Q: What does ωB97X-D3(BJ) give for gaseous AlF3(NCMe)⁺ (doublet, cation of: (acetonitrile)trifluoroaluminium)?
A: The shortest center-to-ligand Al-F distance is 1.615 Å, the maximum Al–F distance (central atom to ligand) is 1.741 Å, the Al-N internuclear distance is 1.876 Å, the narrowest F–Al–F angle is 70 °, the maximum F-Al-F angle is 126 ° and the θ<sub>min</sub>(F–Al–N) is 108 °.

Task: estimate the ωB97X-D3(BJ) result for gaseous AlF3(PMe3)⁺ (doublet, in loosely held pieces, cation of: trifluoro(trimethylphosphine)aluminium).
Answer: shortest Al–F interatomic distance 1.620 Å and Al-P internuclear distance 3.625 Å

Q: What does ωB97X-D3(BJ) give for gaseous AlF3(OMe2)⁺ (doublet, in loosely held pieces, cation of: (dimethyl ether)trifluoroaluminium)?
A: The shortest Al–F interatomic distance is 1.619 Å and the Al-O internuclear distance is 4.092 Å.